DFT results

three-coordinate oxygen vacancy neighboring tantalum and lanthanum in HfO<sub>2</sub> at a relative chemical potential Δμ(O) of −2 eV was studied in r2SCAN (Freysoldt), where its trap depth E<sub>t</sub> for the first electron equals 1.78 eV, its optical ionization energy of the first trapped electron equals 2.97 eV, its effective electron correlation energy U equals 0.428 eV and its BE equals 1.36 eV.